the reaction H2* → 2 H* on Si-terminated tetragonal WSi2(112) was studied in rev-vdW-DF2, where its H–H distance at the transition state (breaking bond) equals 0.95 Å, its transition-state imaginary-mode wavenumber with immobile slab atoms, sign dropped equals 847 cm-1, its q_Bader(ads) at the TS equals -0.29 e and its zero-point energy correction to the forward activation energy equals -0.01 eV.
Within HSE06 ΔSCF on r2SCAN geometries, the As_{N}–As_{N} center in wurtzite gallium nitride (P63mc, No. 186) (charge +2, atom: Ga with 2 N at 1.85 Å, 2 As at 2.33 Å and 1 Ga at 2.70 Å, 2.3 Å from the defect) (remark: such values missed their lab check, which had only other elements) is found to have a Ga 2p binding energy shift with respect to the pristine bulk of 1.36 eV.